| formula | symmetry | case | functional | remark | ionization potential [eV] |
|---|---|---|---|---|---|
| tetragonal RhSbO4 | I4_1md | (110) slab, 11.6 Å slab | HISS+SOC | - | 8.40 |
| orthorhombic Ag2SnSSe2 | Cmc2_1 | (010) slab, 10.9 Å slab | DFT (LDA) | - | 5.67 |
| rhombohedral CaTlTeI | R3m | two-dimensional crystal, 2-layer slab | DFT (LDA) | doubtful | 5.97 |
| rhombohedral Hg3ZnTe4 | R3m | (11-20) slab, 4.5 Å slab | hybrid DFT (HSE06) | - | 5.56 |
| tetragonal GeTe | P4/m | (001) slab, 9.9 Å slab | DFT (r2SCAN) | - | 5.16 |
| Hf2PtSe4Te2 | - | two-dimensional crystal | DFT (r2SCAN) | doubtful | 5.02 |
| monoclinic Eu2CN2Cl2 | C2/m | (100) slab, 4.7 Å slab | DFT (PBEsol) | - | 2.57 |
| hexagonal Ba2Ag2AsSb | P-6m2 | (11-20) slab, 7.0 Å slab | DFT (r2SCAN) | - | 3.74 |